Simulation summary

formula  case  method  remark  minimum Mo-Al internuclear distance [Å]  minimum Mo-Cu internuclear distance [Å]  solute-induced expansion normal to the boundary (relative to the clean boundary) [Å]
substitutional Mo on the Al sublattice at the (211) twin boundary of θ-CuAl$_2$  solute coverage 2.71 atoms/nm²  r²SCAN  may include another fault beside the boundary  2.60  2.75  0.00